Simulation summary

bare Ti(0001), surface Ti atom (bonded to H and 9 Ti; level with the adsorbate-free surface's top heavy atom; one of 2 alike) beside the adsorbed product of the step H2O → OH* + H* (H2O dissociates at a bond to H), coverage 0.84 per nm² | r²SCAN+rVV10 (remark: the product may have lower forms) | Ti-H bond distance: 1.98 Å | shortest Ti–Ti bond length: 2.76 Å | longest Ti-Ti bond distance: 2.98 Å